| formula | space group | method | remark | hole mass (harmonic mean over directions) [m_e] |
|---|---|---|---|---|
| monoclinic Ge7O8Sn | Cm | rVV10 | - | 0.553 |
| orthorhombic InN2Sc | Pna21 | WC | doubtful | 2.056 |